Calculated properties

tetragonal SnGa4Sb2Te [I-42m, tetragonal], magnesium in an interstitial position
functional: DFT (r2SCAN)
change of the cell's net moment with one Mg atom added: 0.00 μB

Fe3Al2Si3 [P-1], interstitial Mg
functional: DFT (r2SCAN)
change of the cell's net moment with one Mg atom added: 2 μB

hexagonal Al6Pt4Sm [P-6m2, hexagonal], magnesium in an interstitial position
functional: DFT (r2SCAN)
remark: 4f moments left out
change of the cell's net moment with one Mg atom added: 0.00 μB

cubic Bi6Sr4O19 [I23, cubic], magnesium in an interstitial position
functional: DFT (r2SCAN)
change of the cell's net moment with one Mg atom added: 0.00 μB

orthorhombic Zn4CdTe4Se [Imm2, orthorhombic], magnesium in an interstitial position
functional: r²SCAN+rVV10
change of the cell's net moment with one Mg atom added: 0.00 μB

tetragonal V3B2 [P4/mbm, tetragonal], magnesium in an interstitial position
functional: DFT (r2SCAN)
change of the cell's net moment with one Mg atom added: 0.00 μB